First-principles data

Crystal & System & Method & Local magnetic moment in the atomic spheres of the Br at 16.19 fs [Bohr magnetons] & Local magnetic moment in the atomic spheres of the Br at 33.79 fs [Bohr magnetons] & Local magnetic moment in the atomic spheres of the Br at 53.59 fs [Bohr magnetons] & Local magnetic moment in the atomic spheres of the Br at 77.79 fs [Bohr magnetons] & Local magnetic moment in the atomic spheres of the Br at 110.79 fs [Bohr magnetons] \\
\hline
initially bare Si(100), with buckled dimers (p(2×2)), then modified (added HBr: 3.4 per nm²) & recoil ejection of Br from the surface, kick along the outward normal to the Br atom, which has 1 Br-Si bond to the surface and is outermost, 1.18 nm² cell at 0 K, one trajectory after a recoil of 5.01 eV & r2SCAN molecular dynamics & 0.00 & 0.00 & 0.00 & 0.00 & 0.44 \\